Simulation summary

LiFe2B2 (I4/mmm), on the lattice of MgFe2B2 by PBEsol → magnetic moment per atom 0.0 Bohr magnetons per atom